ZrCo2Al (Fm-3m), (110) surface, 4.2 Å film; LDA; calculated band gap 0.00 eV
HfSn₄Ti₆ (R3̄m), (101̄1) surface, 9.5 Å slab; HISS; calculated band gap 0.00 eV
Ge₄La₂PdRh (Amm2), (110) surface, 7.7 Å slab; PBEsol; calculated band gap 0.00 eV
GaGeNb₄ (P4/mcc), (101) surface, 4.0 Å slab; optB88-vdW; calculated band gap 0.00 eV
K2NaCrH6 (Fm-3m), (110) surface, 8.5 Å film; HSE06; calculated band gap 3.75 eV
Lu₂Te₃ (R3̄), (112̄0) surface, 11.0 Å slab; r²SCAN; calculated band gap 1.36 eV
low-temperature orthorhombic CNNa (Pmmn); HSE06; calculated band gap 6.88 eV
TaIr (Pmma), (100) surface, 13.7 Å film; HSE06; calculated band gap 0.00 eV
Cs3IrF6 (C2/m), (010) surface, 9.6 Å film; PBEsol; calculated band gap 1.88 eV
Fe4CoPdNi2 (I4mm), (100) surface, 3.6 Å film; PBEsol; calculated band gap 0.00 eV
CaLa₂Zn₃ (P4/mmm); r²SCAN+D3(BJ); calculated band gap 0.00 eV
CaCl₂Cs₂I₂ (I4/mmm); HSE06; calculated band gap 5.37 eV
FeGa₃Mg₂ (P6₃/mmc), (101̄0) surface, 9.0 Å slab; HSE06; calculated band gap 0.00 eV
BaSrO4 (Pmmm); HSE06; calculated band gap 3.77 eV
Co5Pd3 (P3m1), (11-20) surface, 3.9 Å film; HISS; calculated band gap 0.00 eV
O₃PtSr (Cmcm), (110) surface, 12.2 Å slab; HISS+SOC; calculated band gap 2.57 eV
MoN₄Nb₂Zr (P3m1), (112̄0) surface, 7.5 Å slab; HSE06; calculated band gap 0.00 eV
Ru2Ni2Cu (I4/mmm), (110) surface, 5.5 Å film; HSE06; calculated band gap 0.00 eV
CrMn₂Rh₁₂W (I4/mmm); PBEsol; calculated band gap 0.00 eV
TaNi4Ga (C2/m), (010) surface, 11.7 Å film; HSE06; calculated band gap 0.00 eV
As₂CoMo (P6₃/mmc); HSE06; calculated band gap 0.00 eV
AgCuIn₂Ni₂ (Amm2); LDA; calculated band gap 0.00 eV
Ga₂STe (C2/m), two-dimensional (2D) nanosheet, 1L; HISS; calculated band gap 2.50 eV
VZrCN (R-3m); LDA; calculated band gap 0.00 eV